Simulation summary

Within HSE06 hybrid DFT, SbSO in I4/mmm (under uniaxial strain of +1% in the [110] direction) (remark: doubtful) is found to have a calculated band gap of 0.34 eV.
Within r2SCAN meta-GGA, V4SiS8 in F-43m (with the lattice vectors of V4SiSe8) is found to have a calculated band gap of 0.00 eV.
Sr2Ca2I3Br5 in Cm was studied in r2SCAN meta-GGA, where its calculated band gap equals 4.51 eV.
Within HSE12s+SOC, Al3PtZr3Si2 in P-62m is found to have a calculated band gap of 0.00 eV.
Within DFT-LDA, GaScN2 in R-3m is found to have a calculated band gap of 1.29 eV.
SrBaAs2 in P-6m2 was studied in HSE06 hybrid DFT, where its calculated band gap equals 0.69 eV.
InHgCuS3 in P1 was studied in HSE06 hybrid DFT, where its calculated band gap equals 0.71 eV.
BaBO3 in P1 (at p = 1.5 GPa) was studied in HISS, where its calculated band gap equals 6.08 eV.